When the (010) facet of TiSiN2O (Cc) (11.6 Å slab) is calculated with DFT (PBEsol), the surface energy γ is 1.6 J m⁻².
We ran DFT (PBEsol) on the (110) facet of Ti2RuCu (P4/mmm) (4.3 Å slab) and found that its surface energy γ is 2.1 J m⁻².
When the (010) facet of TiNiGe (Pnma) (7.4 Å slab) is calculated with MACE-MPA-0 (machine-learned potential), the surface energy γ is 2.0 J m⁻².
We ran DFT-LDA on the (11-20) facet of CdHgSe2 (P3m1) (8.8 Å slab) (remark: doubtful: it includes the strain energy of another functional's geometry) and found that its surface energy γ is 0.3 J m⁻².
When the (11-20) facet of 211 MAX phase Ti2AlC (7.6 Å slab) is calculated with PET-OMAD-S (machine-learned potential), the surface energy γ is 2.6 J m⁻².
We ran DFT (r2SCAN) on the (100) facet of YTaGa6 (I4mm) (4.0 Å slab) (remark: doubtful: it includes the strain energy of another functional's geometry) and found that its surface energy γ is 1.1 J m⁻².
When the (11-20) facet of Al2B3As5 (R3m) (3.6 Å slab) is calculated with DFT (PBEsol), the surface energy γ is 0.6 J m⁻².
We ran DFT (PBE) on the (0001) surface of α-Ga2O3 (R-3c) (4.5 Å film) and found that its surface energy γ is 1.0 J m⁻².
When the (10-10) facet of Zr2TaC3 (P-3m1) (8.4 Å slab) is calculated with DFT-LDA (remark: doubtful: it includes the strain energy of another functional's geometry), the surface energy γ is 3.7 J m⁻².
When the (11-20) facet of nickeline (NiAs) (P63/mmc) (5.5 Å slab) is calculated with DFT (PBE), the surface energy γ is 1.0 J m⁻².
We ran DFT (PBEsol) on the (110) facet of TiMo6 (C2/m) (8.6 Å slab) and found that its surface energy γ is 3.3 J m⁻².
When the (11-20) surface of NaInS2 (R-3m) (3.8 Å film) is calculated with MACE-MPA-0 (machine-learned potential), the surface energy γ is 0.3 J m⁻².
When the (110) surface of zinc-blende AlAs (F-43m) (8.1 Å film) is calculated with DFT-LDA (remark: doubtful: it includes the strain energy of another functional's geometry), the surface energy γ is 0.9 J m⁻².
We ran PET-OMAD-S (machine-learned potential) on the (110) facet of C11b WSi2 (4.6 Å slab) and found that its surface energy γ is 2.3 J m⁻².
When the (11-20) facet of Cd2SSe (P3m1) (4.3 Å slab) is calculated with DFT (PBE), the surface energy γ is 0.2 J m⁻².
When the (11-20) facet of ZrRuN2 (R-3m) (6.6 Å slab) is calculated with DFT (PBE), the surface energy γ is 2.6 J m⁻².